DFT results

Task: estimate the r2SCAN+rVV10 result for Y$_{4}$TeSe$_{3}$ in P6$_{3}$/mmc.
Answer: cell volume per atom 24.9 Å3/atom

Q: What does r2SCAN+rVV10 give for NbRb$_{2}$Br$_{6}$ in I4/mmm?
A: The NN Nb–Br separation is 2.53 Å and the NN Rb–Br separation is 3.67 Å.

Task: estimate the r2SCAN result for Al$_{3}$PdCa$_{3}$Si$_{2}$ in P-62m.
Answer: V$_{zz}$(Si) -5.09 ×10²¹ V/m² and (V$_{xx}$ − V$_{yy}$)/V$_{zz}$ at the Si site 0.00

Q: What does GW (G0W0@r2SCAN) give for orthorhombic YF$_{3}$?
A: The calculated band-gap energy is 12.26 eV.

Task: estimate the r2SCAN result for AlFe$_{4}$Ti in F-43m.
Answer: G 91.6 GPa, elastic modulus 230 GPa, Poisson's ratio σ 0.25, ρ 6.47 g/cm3, B 155 GPa and universal elastic anisotropy index 0.16

Q: What does r2SCAN give for EuBeH4 in Pnma?
A: The hole effective mass along b is 16 m_e, the effective hole mass along the crystallographic c axis is 17 m_e and the hole mass along the a-axis is 20 m_e.

Task: estimate the r2SCAN+rVV10 result for Tl3Br2Cl in Immm.
Answer: unsigned quadrupole coupling constant (QCC) of Cl 0.848 MHz and max. NQR freq. (Cl) 0.441 MHz

Task: estimate the r2SCAN result for Ru$_{3}$WTa$_{6}$ in P2$_{1}$/m.
Answer: mean Bader basin volume V$_{Bader}$ of Ta 14.7 Å^3, mean Bader basin volume V$_{Bader}$ of W 18.7 Å^3 and mean Bader basin volume V$_{Bader}$ of Ru 18.7 Å^3

Task: estimate the r2SCAN+rVV10 result for GdCsSeS in P6$_{3}$mc.
Answer: average Bader charge of Cs 0.77 e, average Bader charge of Gd 1.91 e, average Bader charge of Se -1.31 e and average Bader charge of S -1.37 e

Q: What does r2SCAN give for YNaSi$_{2}$O$_{6}$ in P2$_{1}$/c?
A: The energy above the ground-state hull is 5 meV atom⁻¹, the cohesive energy (E$_{coh}$) is 6.32 eV/atom and the ρ is 3.30 g/cm3.

Q: What does r2SCAN+rVV10 give for C16H18FN in C2?
A: The calculated minimum direct band gap is 2.73 eV.

Q: What does r2SCAN give for perovskite RhPrO$_{3}$?
A: The electron m* (∥ a) is 1.5 m_e, the conduction-band effective mass along c is 1.5 m_e and the electron mass parallel to the b-axis is 45 m_e.

Q: What does r2SCAN give for Al$_{3}$Ni$_{2}$Ba in Cmcm?
A: The Ba 5p orbital occupancy per atom is 5.9, the centroid of the occupied Ba 5p PDOS (E$_{F}$ = 0) is -13.53 eV, the Ni 3d orbital occupancy per atom is 8.9, the centroid of the occupied Ni 3d PDOS (E$_{F}$ = 0) is -2.07 eV, the Al 3p orbital occupancy per atom is 2.5 and the centroid of the occupied Al 3p PDOS (E$_{F}$ = 0) is -2.94 eV.

Task: estimate the r2SCAN result for GeOSe in I212121.
Answer: mean Bader basin volume V$_{Bader}$ of Ge 12.1 Å^3, mean Bader basin volume V$_{Bader}$ of O 17.0 Å^3 and mean Bader basin volume V$_{Bader}$ of Se 35.8 Å^3

Task: estimate the r2SCAN result for KBrF$_{6}$ in R-3m.
Answer: non-SOC r2SCAN band gap 4.09 eV

Task: estimate the r2SCAN result for V2IrPt8 in C2/m.
Answer: density of electronic states at ε$_{F}$ 0.93 per eV per atom